Computed values

Formula & Symmetry & Theory & Result \\
\hline
Mn5Pd6Sb & P2/m & r²SCAN & Mn–Pd nearest-neighbor distance 2.70 angstrom; Pd–Sb nearest-neighbor distance 2.77 angstrom \\
V5S6 & P-31c & r²SCAN & Drude plasma energy ħΩ_p 0.92 eV; root mean square (RMS) electron velocity on the Fermi surface 1.69 ×10⁵ m/s; figure of merit ρ_0λ 105 ×10⁻¹⁶ Ω m²; smallest principal plasma frequency 0.88 eV; maximum plasma frequency 1.01 eV; figure of merit ρλ along the optimal transport axis 96.4 ×10⁻¹⁶ Ω m² \\
CeHoH2I4 & P-6m2 & r2SCAN+rVV10 shifted to the HSE06 gap & ordinary refractive index at 589 nm 2.16; refractive index n_c at 589 nm 2.12 \\
Rb3KLi2Bi2 & P3m1 & r2SCAN+rVV10 & computed bandgap energy 0.4 eV \\
Ti5Ga2C3 & R-3m & r²SCAN & ε″ (interband, 0.5 eV) 38; ε″ (interband, 0.75 eV) 26; ε″ (interband, 1 eV) 20; ε″ (interband, 1.25 eV) 20; ε″ (interband, 1.5 eV) 19; ε″ (interband, 2 eV) 21 \\
SrSnP & P4/nmm & r2SCAN+rVV10 & position of the reflectivity dip 410 nm; reflectance at the local minimum of the reflection spectrum 27 % \\
Cu2TiSn & P63/mmc & r²SCAN & ρλ product along the least favorable axis 41.7 ×10⁻¹⁶ Ω m² \\
Sr3Sc(BO3)3 & R-3 & r²SCAN & C11 140 GPa; C12 51.1 GPa; C13 55.8 GPa; C33 197 GPa; C44 50.5 GPa; C14 -1.4 GPa \\
Sr2PdPt3Zn4 & P-4m2 & r²SCAN & real part ε_1 of the complex permittivity for 633 nm light -9.1; imaginary permittivity ε″ at 633 nm 20 \\
Na2GaCrO4 & P2/m & HSE06 & computed bandgap energy 4.9 eV \\
SnGeCl4 & C2/m & HSE06 & computed min. direct gap 3.45 eV; computed electronic band gap E_g with SOC included 3.17 eV; computed direct band gap with SOC 3.42 eV \\
SrZnSb2 & P4/nmm & r2SCAN+rVV10 & D(E_F) 0.13 per eV per atom \\
MgGa5Al & P4/mmm & r²SCAN & formation energy from the elements 0.0 eV/atom \\
RuPdZnAl & F-43m & r²SCAN & real part ε_1 of the complex permittivity for 633 nm light -0.07; imaginary permittivity ε″ at 633 nm 15 \\
CaSnSiS4 & P21/m & HSE06 & computed bandgap energy 2.6 eV \\
(NH4)3Al2(PO4)3 & C2/c & r2SCAN with spin–orbit coupling & valence-band spin-splitting energy 0.00 meV; spin-splitting parameter α of the valence band 0.00 eV Å; spin-orbit-induced spin splitting in the conduction band 0.00 meV; coefficient α of the linear-in-k spin splitting in the conduction band 0.00 eV Å \\